First-principles data

| compound | method | Eckart tunneling correction factor for the highest transition state at 100 °C | Eckart tunneling correction factor for the highest transition state at 200 °C | Eckart tunneling correction factor for the highest transition state at 300 °C | Eckart tunneling correction factor for the highest transition state at 400 °C |
|---|---|---|---|---|---|
| MoOCl₄ + HBr → MoOBrCl₃ + HCl (gas-phase protonolysis) | ωB97M-V//ωB97X-D3(BJ) | 1.1 | 1.1 | 1 | 1 |
| SnH(CH₃)₃ + BH₃ → SnH₂(CH₃)₂ + BH₂CH₃ (gas-phase ligand exchange) | ωB97M-V//ωB97X-D3(BJ) | 1.1 | 1 | 1 | 1 |